Calculated properties

tetragonal Pt$_{3}$RhSc$_{4}$ (P4/mmm, tetragonal); r²SCAN; volume: 17.4 Å³ per atom